DFT results

We ran optB88-vdW//rev-vdW-DF2 on the surface reaction CHCHCHC(CH)CHC(ads) + O(ads) → CCHCHC(CH)CHC(ads) + OH(ads) on Rh(111) (remark: not checked against measurements) and found that its energy of reaction with all species adsorbed separately is 0.18 eV.
We ran optB88-vdW//rev-vdW-DF2 on the reaction SiCl3I* → SiCl2I* + Cl* on Si-terminated TiSi(210) (axes b < c < a) (remark: not checked against measurements) and found that its energy of reaction with all species adsorbed separately is -1.79 eV.
We ran HSE06 (relaxed in HSE06) on oxygen interstitial defect in a-Ga-Zn-O, Ga/Zn = 5/1 (at a site where it rests at charge 0 as a peroxide ion, with O bonded to Ga at 1.89 Å, and O bonded to Ga at 1.93 Å, Ga at 1.96 Å, Fermi level at the conduction band minimum, against ½O2) (remark: a learned potential made the glass; not checked against measurements, and a related check on crystals missed; one site in one model) and found that its energy required to form the defect in charge state 0 is 0.93 eV, its energy required to form the defect in charge state -1 is 0.18 eV and its energy required to form the defect in charge state -2 is -1.71 eV.
We ran r2SCAN-D4//ωB97X-D3(BJ) on the gas-phase dissociative ionization e⁻ + YCl3(AsH3) → YCl2(AsH3) + Cl⁺ + 2 e⁻ (remark: not checked against measurements) and found that its thermodynamic threshold (T = 0 K) is 18.71 eV.
When a Cl atom (in BCl2; bonded to B; one of 2 alike) of the adsorbed product of the step O-H* + BCl3 → O-BCl2* + HCl on OH/H-terminated Ge(100)-(2×1) (one of each per dimer, all OH on the same side of the dimer row) (surface concentration Γ = 0.78 nm⁻²) is calculated with r2SCAN+rVV10 (remark: the product may have lower forms), the Cl-B bond distance is 1.77 Å and the height h above the top non-H atom of the adsorbate-free slab is 2.1 Å.
We ran r2SCAN+rVV10//rev-vdW-DF2 on the reaction Ru(acac)2* + H* → Ru(acac)* + Hacac* on Al-terminated RuAl(100) (Hacac: acetylacetone (enol), acac: acetylacetonate) (remark: this method puts whole depositions too far uphill) and found that its energy of reaction with all species adsorbed separately is 0.61 eV.
We ran LDA + Kubo-Greenwood on PBEsol geometries on randomly placed interstitial B atoms in ruthenium (Ru) (No. 194) (3.1 defects per 100 lattice sites, static lattice, directionally averaged) (remark: not checked against measurements) and found that its residual resistivity ρ_0 is 8.0 μΩ-cm and its specific residual resistivity of the defects ρ_0/c is 2.6 μΩ cm per % of sites.
We ran r2SCAN on r2SCAN+rVV10 geometries on the adsorbed product of the step HfCl4 → HfCl3* + Cl* on clean (0001) surface of β-Si₃N₄ (surface concentration Γ = 0.67 nm⁻²) (remark: the surface is metastable, as it has a lower form; the product may have lower forms) and found that its change in vacuum level on adsorption (after minus before) is -0.32 eV.
We ran rev-vdW-DF2 with HSE06 band edges on Cd on Ga's site in GaAl7N8 (Cm) (an ordered alloy, with the pure elements as reservoirs) (remark: not converged with the cell's size; not checked against measurements) and found that its formation energy (E_F = E_g/2) is 3.04 eV and its defect charge state q (E_F at midgap) is -1 e.
We ran ωB97M-V/SMD//B3LYP-D4 on the aqueous cleavage of the Si-Cl bond of Si(OSiH3)3-Cl (a cluster model of SiO2 with leftover Cl) by F⁻ (3 additional explicit H₂O, etchant at 1 mol L⁻¹, associative reaction path) (remark: this method missed its lab check; in ωB97M-V/SMD it lies below a neighboring minimum, so is no barrier from that side) and found that its ΔG_TS1 relative to the sum of the isolated reactants (Si–F bond making, T = 25 °C) is 35.9 kJ/mol.
We ran HSE06 on an interstitially incorporated O₂ molecule in amorphous indium-zinc oxide (In:Zn molar ratio of 5:1) (remark: a learned potential made the glass; not checked against measurements, and a related check on crystals missed) and found that its standard deviation of the (0/-2) charge transition level across sites adjacent to voids is 0.19 eV, its standard deviation of the (0/-1) charge transition level across sites adjacent to voids is 0.26 eV and its standard deviation of the (-1/-2) charge transition level across sites adjacent to voids is 0.27 eV.
We ran ωB97M-V//ωB97X-D3(BJ) on gaseous RhH(OAc) (name: (acetato)hydridorhodium) (remark: not checked against measurements) and found that its IP_ad is 7.91 eV.
When the gas-phase reaction Ti(NMe2)2(OiPr)2 → Ti(NMe2)(OiPr)2 + NMe2 is calculated with r2SCAN-D4//PBE0-D3(BJ) (remark: not checked against measurements), the reaction enthalpy for bond cleavage at 298 K is 302.1 kJ/mol.
We ran r2SCAN+rVV10 on single Ir adatom on a free-standing pristine 1T-HfSe₂ monolayer (remark: this method missed its lab check) and found that its E_bind at the most favourable binding site, free-atom reference, positive when bound is 4.88 eV, its energy of the transition state for crossing the sheet, with the free atom as zero is -3.79 eV, its most favourable site energy per Ir atom relative to bulk Ir is 2.70 eV and its transition-state energy for passing through the sheet, relative to bulk Ir is 3.80 eV.
When the gas-phase reaction MnBr3 → MnBr2 + Br is calculated with PBE0-D3(BJ), the reaction enthalpy for bond cleavage at 298 K is 121.5 kJ/mol and the reaction entropy change at 298 K, 1 bar is 105 J/(mol K).
When SiCl₂F₂ adsorbed on C49 TiSi₂(021) with Si termination (a < c < b setting) is calculated with RPBE//rev-vdW-DF2 (remark: the same calculation in rev-vdW-DF2 missed its lab check), the adsorption energy E_ads (negative = bound) is 0.14 eV and the ΔE_f [HF(g)/SiH₄(g)/HCl(g)/H₂(g) reference] is -3.55 eV.
When the gas-phase reaction Al(NEtMe)3 → AlH(NEtMe)2 + MeN=CHMe is calculated with ωB97M(2)//PBE0-D3(BJ) (remark: not checked against measurements), the enthalpy of activation, ΔH‡, at T = 298 K for one step is 160.2 kJ/mol.
When MgRu₂Sc₃ (No. 123) is calculated with RPBE, the cell length a is 3.2787 Å and the length of lattice vector c is 10.9671 Å.
When the reaction PH2* → PH* + H* (decomposition of an adsorbed fragment; the group's H moves to a surface C atom that is two bonds from its site) at two neighbouring top atoms (C-PH2 and bare C) on otherwise H-covered 4H-SiC(000-1) (0.98 nm² cell) is calculated with HSE06-D3(BJ)//r2SCAN+rVV10 with a CCSD(T) cluster correction (remark: not checked against measurements), the reaction energy ΔE is -1.02 eV.
We ran RPBE on molybdenum disilicide (MoSi₂) (No. 139) (C11b-type structure, isotropic in-plane tensile strain in (110), perpendicular lattice spacing optimized) and found that its mean in-plane true stress σ_∥ (biaxial ε = 0.8%) is 3.92 GPa, its mean in-plane true stress σ_∥ (biaxial ε = 2%) is 9.14 GPa, its mean in-plane true stress σ_∥ (biaxial ε = 4%) is 16.2 GPa, its mean in-plane true stress σ_∥ (biaxial ε = 6%) is 21.6 GPa and its mean in-plane true stress σ_∥ (biaxial ε = 8%) is 25.7 GPa.
We ran transition-state theory on rev-vdW-DF2//r2SCAN+rVV10 on the reaction N-H* + MoOCl4 → N-MoCl4(OH)* on AlN(0001), with NH2 on three in four of the top Al atoms and NH3 on the rest (1.00 nm² cell, gas at 10 Pa) (remark: this method missed its lab check on sticking probabilities; an electron probably moves on adsorption; other bonds change too; the adsorbed molecule is an ion; the polar slab has an unscreened field; the product can fall back, so it assumes a further step that takes 1 s; with estimated vibrations) and found that its log10(r_net / s⁻¹) per site at 150 °C, competing reactions neglected is -7.6, its log10(r_net / s⁻¹) per site at 250 °C, competing reactions neglected is -8.8, its log10(r_net / s⁻¹) per site at 350 °C, competing reactions neglected is -9.7 and its log10(r_net / s⁻¹) per site at 450 °C, competing reactions neglected is -10.3.
We ran HSE06 on interstitial Au in alpha-quartz SiO2 (P3221) (charge 0, spin 1/2, about C1 symmetry) (remark: this charge is never the stable one) and found that its summed spin population Σρ(Au) is 0.42 electrons, its summed spin population Σρ(O) is 0.48 electrons and its summed spin population Σρ(Si) is 0.10 electrons.
We ran RPBE//rev-vdW-DF2 on breakdown of CH₂C(O)N already adsorbed on copper (111) into CH₂* and NCO* (remark: not checked against measurements) and found that its energy of reaction with all species adsorbed separately is -0.51 eV.
We ran r2SCAN+rVV10 on one H2O molecule in amorphous HfAl₂O₅ network (lowest-energy interstitial site of one cell, centre 2.27 Å from the nearest pristine host atom, shortest contact with the host H···O 1.44 Å, static configuration) (remark: a learned potential made the glass; for the intact gas, which may also react with the glass) and found that its net Bader charge on the molecule is -0.11 e, its longest intramolecular bond length is 1.026 Å, its maximum atomic displacement of the glass is 0.26 Å and its glass strain energy is 1.13 eV.